First-principles data

According to r2SCAN+rVV10, the band of the antisymmetric Si-H stretch of SiH2 bonded to Si (mixed with the Si-H stretch of SiH2 bonded to Ge and Si; one mode per cell) at the reacting site after the step Si2H6(g) → Si2H5* + H* (at the two atoms of one dimer (bare Si and bare Ge)) on clean (2 × 1) Si(001) surface (slab model with a cell area of 2.4 nm²) (remark: not checked against measurements; this method's intensities are noisy on Si and Ge, and weak ones by twofold or more; the product may have lower forms) has an IR intensity per cell from the dynamic dipole normal to the surface of 39 km/mol.
According to r2SCAN+rVV10, the band of the bend of OH bonded to Si (the 3rd highest in wavenumber of 3 such; one mode per cell) at the reacting site after the step O-H* + SiMe2(NMe2)2 → O-SiMe2(NMe2)* + HNMe2 on α-cristobalite SiO2(101) with 4.9 single silanols per nm² (1.6 nm² cell) (remark: not checked against measurements; the product may have lower forms) has an IR intensity per cell from the dynamic dipole normal to the surface of 44 km/mol.